DFT results

We ran PET-MAD-S 1.6 (machine-learned potential) on TaNb₂N₃ (Amm2) and found that its mean atomic volume is 10.9 Å³/atom.
When CSi3 (P3m1) is calculated with DFT (PBEsol), the mean atomic volume is 14.6 Å³/atom.